DFT results

compound & system & method & remark & result \\
\hline
isolated slab with 2 metal-atom layers built from bulk P21/c ZrO$_2$ in the ($\bar{1}$11) orientation & without adsorbed species & HSE06 on r²SCAN+rVV10 geometries & not checked against measurements; the k-mesh can miss a band edge & E$_{vac}$ − E$_{VBM}$ averaged over both surfaces 7.47 eV; average electron affinity (EA) of the top and bottom surfaces 2.21 eV; theoretical band gap (counting any surface states) 5.3 eV \\
free-standing (110) slab of polar orthorhombic (Pca21) HfO$_2$ with 8 cation layers & polar axis along c, under -1.5% biaxial strain, clean surfaces & r²SCAN+rVV10 & not checked against measurements; the k-mesh can miss a band edge & E$_{vac}$ − E$_{VBM}$ averaged over both surfaces 5.69 eV; average electron affinity (EA) of the top and bottom surfaces 1.56 eV; theoretical band gap (counting any surface states) 4.1 eV \\
t-Hf$_{0.5}$Zr$_{0.5}$O$_2$ (001) slab in vacuum (P42/nmc, 3 cation layers) & indices defined for lattice constants 3.6, 3.6, 5.2 Å, hafnium and zirconium occupying alternate planes, nothing adsorbed & r²SCAN+rVV10 & the same calculation in HSE06 missed its lab check; the k-mesh can miss a band edge & IP (bulk VBM, average of both sides) 7.99 eV \\